Within GW (G0W0@PBE), InScN2 (P3m1) (on the lattice of InAlN2) is found to have a calculated band gap of 2.79 eV.

Within PBE, Fe3CoPtNi (P3m1) is found to have a calculated band gap of 0.00 eV.